* Mg2ZrCu (space group Cmcm): SevenNet-l3i5 (machine-learned potential) min. optical phonon freq. at Γ (imag. as negative) 78.04 1/cm
* GdAsSO2 (space group Cm): SevenNet-l3i5 (machine-learned potential) min. optical phonon freq. at Γ (imag. as negative) 55.28 1/cm